Formula	Space group	Case	experiment	Method	Result
CrO6VW	P-31c	-	-	GGA-PBE	largest atomic moment 2.50 μB; magnetisation 0.62 T; size of the spin polarisation at Fermi level 100 %; lead of parallel spins over the best other order 7 meV per magnetic atom
Ag3Co2F7	P1	-	-	r2SCAN+U	density 6.12 g/cm³; energy above competing phases 17 meV/atom
F2O3Ti2	Pbam	-	-	r2SCAN+rVV10	volume 11.6 Å³/atom
Ba3O5Tl4	P-3m1	-	-	r2SCAN+rVV10	volume 22.1 Å³/atom
NiPtS2	P42/m	-	-	HSE	computed least direct gap 1.07 eV
F3FeFr	C2/c	bands: r2scan	-	r²SCAN	width W of the frontier d bands 3.31 eV; strongest hopping in the frontier d bands 0.353 eV; spread of the frontier d orbitals' levels 2.55 eV
L21 Co2HfSi	-	-	-	r²SCAN	net moment 0.50 μB/atom
K2TlFe3O6	C2/m	-	-	r²SCAN	density 5.89 g/cm³; cohesive energy 4.34 eV/atom
half-Heusler PtSnZr	-	-	-	r²SCAN	density 10.37 g/cm³; energy above competing phases -267 meV/atom; cohesive energy 6.03 eV/atom
Li2MnZnP2	P4/nmm	-	-	r2SCAN+rVV10	largest atomic moment 3.79 μB; magnetisation 0.00 T; lead of parallel spins over the best other order -570 meV per magnetic atom
C2Ca3Cu2K2O10	Cmce	-	-	r²SCAN	density 3.64 g/cm³; energy above competing phases 13 meV/atom; cohesive energy 5.22 eV/atom
Mn5O32Re6Sr6	R-3	-	-	r²SCAN	volume 13.9 Å³/atom
GeO4Th	I4_1/a	-	-	HSE	net moment 0.00 μB/atom
RbRhSn3	P6_3/mmc	-	-	PBEsol, harmonic	lowest optical phonon at Γ (negative if imaginary) by PBEsol 61 cm⁻¹; highest phonon at Γ without the LO shift by PBEsol 219 cm⁻¹; lowest phonon among the waves that double the cell (negative if imaginary) by PBEsol 17 cm⁻¹; most imaginary phonon (negative, or 0 if there is none) by PBEsol 0 cm⁻¹; top of the phonon spectrum by PBEsol 220 cm⁻¹; mean phonon frequency by PBEsol 112 cm⁻¹
FeO4V	I4_1md	-	FeO4V (phase not stated): density 3.65 g/cm³ (crystalline phase)	r2SCAN+rVV10	density 4.79 g/cm³; energy above competing phases 55 meV/atom; cohesive energy 5.67 eV/atom
Mn23Th6	Fm-3m	-	-	r²SCAN	density 8.30 g/cm³; energy above competing phases -14 meV/atom; cohesive energy 3.83 eV/atom; states at Fermi level 0.56 per eV per atom